Within LDA, neutral interstitial Mo (Mo_i) in WMo2VSe8 (Pmm2, orthorhombic) (24-atom cell, from the pure elements) (remark: doubtful: it includes the strain energy of another functional's geometry) is found to have an E_form of 1.13 eV.
A neutral Sb vacancy (site 1 of 3) in In2PSb (P3m1) (36-atom cell, from the pure elements) was studied in vdW-DF3-opt2 (remark: doubtful: it includes the strain energy of another functional's geometry), where its E_form equals 1.19 eV.